Simulation summary

Ir5Sn7 in I4mm, -3% biaxial strain in the (001) plane / PET-OMAD-S (machine-learned potential) / energy relative to the unstrained cell 35.58 meV/atom / mean in-plane stress, positive in tension -10.21 GPa
InGaSb$_2$ in P3m1, (10-10)-plane biaxial strain: -3%, cell clamped out of plane / DFT-PBEsol / energy relative to the unstrained cell 21.79 meV/atom / mean in-plane stress, positive in tension -3.863 GPa
CoNiSi$_4$ in P4/mmm, +2% axial strain in the [001] direction / GFN1-xTB (tight binding) / energy relative to the unstrained cell 1.110 meV/atom / uniaxial stress, positive in tension 0.909 GPa
fluorite CdF2 in Fm-3m, -4.5% uniaxial strain along [110] / vdW-DF-C09 / energy relative to the unstrained cell 5.624 meV/atom / uniaxial stress, positive in tension -3.151 GPa
pre-perovskite PbTiO$_3$ in I4/m, (110) biaxial strain, ε = -2.25% / MACE-MPA-0 (machine-learned potential) / energy relative to the unstrained cell 6.998 meV/atom / mean in-plane stress, positive in tension -3.264 GPa
SrAuAs in P6$_3$/mmc, (10-10) biaxial strain, ε = -3% / DFT-PBE / energy relative to the unstrained cell 15.97 meV/atom / mean in-plane stress, positive in tension -3.465 GPa
MoSeTe in P-6m2, +2% biaxial strain in the (0001) plane, other dimensions held / PBE+D3(BJ) / energy relative to the unstrained cell 9.826 meV/atom / mean in-plane stress, positive in tension 3.588 GPa
alpha-NaOH, -1.5% strain along the [100] axis, no transverse cell relaxation / DFT-PBE / energy relative to the unstrained cell 0.639 meV/atom / uniaxial stress, positive in tension -1.229 GPa
SnSiGe$_2$ in P3m1, (0001) biaxial strain, ε = -1.6% / PET-OMat-S (machine-learned potential) / energy relative to the unstrained cell 5.125 meV/atom / mean in-plane stress, positive in tension -2.029 GPa
W$_4$S$_5$Te$_3$ in Cm, (100) biaxial strain, ε = -3.6% / MACE-MPA-0+D3(BJ) (machine-learned potential) / energy relative to the unstrained cell 34.42 meV/atom / mean in-plane stress, positive in tension -7.700 GPa
Li$_5$In$_4$ in P-3m1, +1.6% axial strain in the [11-20] direction / PET-OMAD-S (machine-learned potential) / energy relative to the unstrained cell 0.610 meV/atom / uniaxial stress, positive in tension 0.667 GPa
zinc-blende InP, [110], [001] shear strain component = +2.4% / GFN1-xTB (tight binding) / energy relative to the unstrained cell 1.595 meV/atom / shear stress 0.807 GPa
3R-MoS$_2$ in R3m, (0001) biaxial strain, ε = -0.75% / GFN1-xTB (tight binding) (remark: doubtful: it relaxed to a cell whose proportions differ from the given one's by over 8%) / energy relative to the unstrained cell 1.214 meV/atom / mean in-plane stress, positive in tension -1.455 GPa
Ta$_2$WMo$_2$ in C2/m, (001) biaxial strain, ε = +1% / EAM (force field) / energy relative to the unstrained cell 4.228 meV/atom / mean in-plane stress, positive in tension 4.071 GPa
huanzalaite (MgWO$_4$), (100) biaxial strain, ε = +1.6% / DFT-r2SCAN / energy relative to the unstrained cell 4.309 meV/atom / mean in-plane stress, positive in tension 4.198 GPa
Ge7Si in Pmm2, +3% biaxial strain in the (100) plane / Tersoff (force field) / energy relative to the unstrained cell 20.94 meV/atom / mean in-plane stress, positive in tension 4.770 GPa
IrCoSi$_2$ in P2$_1$, (001) biaxial strain, ε = -0.5% / DFT-PBEsol / energy relative to the unstrained cell 0.618 meV/atom / mean in-plane stress, positive in tension -1.594 GPa
Au$_2$PbP$_2$ in Cmcm, (010)-plane biaxial strain: +1.5%, cell clamped out of plane / PET-OMat-S (machine-learned potential) / energy relative to the unstrained cell 5.083 meV/atom / mean in-plane stress, positive in tension 2.408 GPa
MnFePtNi in Pmmm, (100)-plane biaxial strain: +2%, cell clamped out of plane / MACE-MPA-0 (machine-learned potential) (remark: not the ground state) / energy relative to the unstrained cell 12.61 meV/atom / mean in-plane stress, positive in tension 7.291 GPa
SnGeTe$_2$ in C2/m, (100) biaxial strain, ε = -0.75% / DFT-r2SCAN / energy relative to the unstrained cell 0.686 meV/atom / mean in-plane stress, positive in tension -0.503 GPa
Ti$_2$VWSi$_8$ in C222, (001)-plane biaxial strain: -3%, cell clamped out of plane / CHGNet 0.3.0 (machine-learned potential) / energy relative to the unstrained cell 33.88 meV/atom / mean in-plane stress, positive in tension -14.95 GPa
NbWTa$_2$S$_3$Te$_3$Se$_2$ in P3m1, (0001) biaxial strain, ε = -3% / rVV10 (remark: doubtful) / energy relative to the unstrained cell 23.30 meV/atom
MgZnO$_2$ in Pm, (001) biaxial strain, ε = +0.5% / PET-OMat-S (machine-learned potential) / energy relative to the unstrained cell 0.507 meV/atom / mean in-plane stress, positive in tension 1.636 GPa
demicheleite-(I) (BiSI), +3% strain along the [010] axis, no transverse cell relaxation / PBE+D3(BJ) / energy relative to the unstrained cell 4.731 meV/atom / uniaxial stress, positive in tension 1.647 GPa